We ran vdW-DF3-opt2 on the (100) surface of Pd3Au3Cu2 in Immm (9.8 Å film) and found that its density of states N(E) averaged over approximately E$_{F}$ ± 0.2 eV is 0.507 states/eV per atom.
When SrMgAg in P4/nmm is calculated with DFT-PBEsol, the density of states N(E) averaged over approximately E$_{F}$ ± 0.2 eV is 0.673 states/eV per atom, the G$_{Hill}$ is 15.16 GPa, the Young's modulus (Voigt–Reuss–Hill average) is 39.57 GPa, the single-crystal elastic constant C11 is 53.81 GPa, the single-crystal elastic constant C12 is 23.09 GPa and the single-crystal elastic constant C13 is 26.17 GPa.
When the orthorhombic LaSc$_{2}$Ga$_{4}$(100) surface in Immm (8.1 Å film) is calculated with r²SCAN+SOC, the density of states N(E) averaged over approximately E$_{F}$ ± 0.2 eV is 0.848 states/eV per atom.
When the rhombohedral BaAgZn$_{2}$(11$\bar{2}$0) surface in R3m (9.0 Å film) is calculated with r²SCAN+SOC, the density of states N(E) averaged over approximately E$_{F}$ ± 0.2 eV is 0.745 states/eV per atom.
When a (001) film of SrIr$_{4}$Ga$_{2}$Ge$_{4}$ (about 9 Å thick (on the ordered crystal's own axes)) is calculated with DFT (r2SCAN), the density of states N(E) averaged over approximately E$_{F}$ ± 0.2 eV is 0.372 states/eV per atom.
We ran DFT (r2SCAN) on the rhombohedral CrZrCN(11$\bar{2}$0) surface in R3m (9.4 Å film) (remark: not the ground state; doubtful) and found that its density of states N(E) averaged over approximately E$_{F}$ ± 0.2 eV is 0.363 states/eV per atom, its spin polarization P close to the Fermi level is 8.58 % and its maximum site-projected spin moment is 2.457 μ_B.
When the tetragonal YScRhPt(110) surface in P4mm (11.7 Å film) is calculated with EV93 (remark: doubtful), the density of states N(E) averaged over approximately E$_{F}$ ± 0.2 eV is 0.556 states/eV per atom.
We ran DFT (r2SCAN) on the tetragonal HfPt$_{2}$Cu(100) surface in I4/mmm (5.9 Å film) and found that its density of states N(E) averaged over approximately E$_{F}$ ± 0.2 eV is 0.825 states/eV per atom.
We ran MS-B86bl on the tetragonal Y$_{5}$RhPd$_{4}$(110) surface in P4/mmm (9.8 Å film) and found that its density of states N(E) averaged over approximately E$_{F}$ ± 0.2 eV is 0.611 states/eV per atom.
We ran optPBE-vdW on the rhombohedral Sc$_{4}$Pd$_{2}$NiZn(11$\bar{2}$0) surface in R$\bar{3}$m (11.5 Å film) and found that its density of states N(E) averaged over approximately E$_{F}$ ± 0.2 eV is 0.832 states/eV per atom.
We ran hybrid DFT (HSE06) on Ti2Nb2CN3 in P4mm and found that its density of states N(E) averaged over approximately E$_{F}$ ± 0.2 eV is 0.333 states/eV per atom.
When the CrB-type ScSi(100) surface (4.0 Å film) is calculated with DFT-PBEsol, the density of states N(E) averaged over approximately E$_{F}$ ± 0.2 eV is 0.724 states/eV per atom.
When the orthorhombic Au$_{6}$CuAl$_{2}$(010) surface in Fmmm (11.2 Å film) is calculated with WC, the density of states N(E) averaged over approximately E$_{F}$ ± 0.2 eV is 0.297 states/eV per atom.
We ran DFT-PBEsol on the hexagonal Ni$_{3}$Sn(10$\bar{1}$0) surface (13.6 Å film) and found that its density of states N(E) averaged over approximately E$_{F}$ ± 0.2 eV is 0.912 states/eV per atom.
We ran DFT (r2SCAN) on a (110) film of ScAuAgGa (about 9 Å thick, with Cu for the outermost Ag) and found that its density of states N(E) averaged over approximately E$_{F}$ ± 0.2 eV is 0.401 states/eV per atom.
We ran optB88-vdW on the tetragonal HfTi$_{2}$C$_{2}$N(110) surface in I4mm (4.4 Å film) and found that its density of states N(E) averaged over approximately E$_{F}$ ± 0.2 eV is 0.311 states/eV per atom.
When the orthorhombic ZrSb(010) surface in Cmcm (5.2 Å film) is calculated with hybrid DFT (HSE06), the density of states N(E) averaged over approximately E$_{F}$ ± 0.2 eV is 0.600 states/eV per atom.
When the monoclinic FrAgF$_{5}$(100) surface in C2/m (4.4 Å film) is calculated with DFT-PBEsol, the density of states N(E) averaged over approximately E$_{F}$ ± 0.2 eV is 0.079 states/eV per atom.
When the (010) surface of Zr2Ru3PdSi3 in Amm2 (21.7 Å film) is calculated with hybrid DFT (HSE06), the density of states N(E) averaged over approximately E$_{F}$ ± 0.2 eV is 0.387 states/eV per atom.
We ran DFT (LDA) on the tetragonal HgCd$_{2}$(001) surface in I4/mmm (13.0 Å film) (remark: doubtful) and found that its density of states N(E) averaged over approximately E$_{F}$ ± 0.2 eV is 0.465 states/eV per atom.
We ran optB88-vdW on the trigonal MgIn$_{6}$Sn$_{2}$(11$\bar{2}$0) surface in P$\bar{3}$m1 (10.3 Å film) (remark: doubtful) and found that its density of states N(E) averaged over approximately E$_{F}$ ± 0.2 eV is 0.365 states/eV per atom.
When the tetragonal Sc$_{2}$HfIr$_{3}$(110) surface in P4/mmm (4.4 Å film) is calculated with DFT (r2SCAN) (remark: doubtful), the density of states N(E) averaged over approximately E$_{F}$ ± 0.2 eV is 0.607 states/eV per atom.
When the rhombohedral Fe$_{3}$CoNi$_{3}$(11$\bar{2}$0) surface in R3m (3.7 Å film) is calculated with DFT (r2SCAN), the density of states N(E) averaged over approximately E$_{F}$ ± 0.2 eV is 0.706 states/eV per atom, the spin polarization P close to the Fermi level is -55.83 % and the maximum site-projected spin moment is 3.203 μ_B.
When the cubic HfAuCuZn(110) surface in F$\bar{4}$3m (8.9 Å film) is calculated with DFT-PBEsol, the density of states N(E) averaged over approximately E$_{F}$ ± 0.2 eV is 0.557 states/eV per atom.
We ran DFT (r2SCAN) on the tetragonal U$_{2}$Ru$_{2}$Sn(100) surface in P4/mbm (7.5 Å film) and found that its density of states N(E) averaged over approximately E$_{F}$ ± 0.2 eV is 1.611 states/eV per atom.
We ran optB86b-vdW on the (110) surface of VNi in P4/mmm (10.6 Å film) and found that its density of states N(E) averaged over approximately E$_{F}$ ± 0.2 eV is 1.211 states/eV per atom.
We ran hybrid DFT (HSE06) on BaPtPdIn2 in P4/nmm (remark: doubtful) and found that its density of states N(E) averaged over approximately E$_{F}$ ± 0.2 eV is 0.547 states/eV per atom.
We ran BLYP on the hexagonal NiSn$_{3}$(10$\bar{1}$0) surface in P6$_{3}$/m (12.2 Å film) and found that its density of states N(E) averaged over approximately E$_{F}$ ± 0.2 eV is 0.438 states/eV per atom.
When tetragonal CuAu$_{5}$Sn$_{4}$ in I4 is calculated with r²SCAN+SOC, the density of states N(E) averaged over approximately E$_{F}$ ± 0.2 eV is 0.401 states/eV per atom.
When trigonal V$_{2}$Mo$_{3}$Cr$_{4}$ in P$\bar{3}$m1 is calculated with HSEsol, the density of states N(E) averaged over approximately E$_{F}$ ± 0.2 eV is 0.388 states/eV per atom.
When the (110) surface of BaPdIn in P213 (10.1 Å film) is calculated with hybrid DFT (HSE06), the density of states N(E) averaged over approximately E$_{F}$ ± 0.2 eV is 0.536 states/eV per atom.
When the monoclinic Nb$_{2}$WMo$_{6}$(100) surface in C2/m (12.1 Å film) is calculated with r²SCAN+SOC, the density of states N(E) averaged over approximately E$_{F}$ ± 0.2 eV is 0.635 states/eV per atom.